According to B3LYP-D4/C-PCM, the TS of Zr–O bond cleavage by OH⁻ in water, for the Zr(OH)3–OZr(OH)3 cluster model of ZrO2 (2 further explicit waters, etchant at 1 mol/L, hydrolysis; at this point: Zr-O breaks) has a distance between the central Zr and the leaving O of 3.249 angstrom and an unsigned wavenumber of the imaginary mode of 104 cm^-1.
According to B3LYP-D4/C-PCM, the earliest intermediate in the cleavage of the Zr-O bond joining Zr(OH)3 to OZr(OH)3 (a ZrO2 cluster model) by aqueous H2O2 that keeps its O-O bond (3 further explicit waters, etchant at 1 mol/L, a path on which the metal first binds the new group; at this point: with the bond whole and a new group other than water on the metal) has a distance between the central Zr and the leaving O of 2.217 angstrom.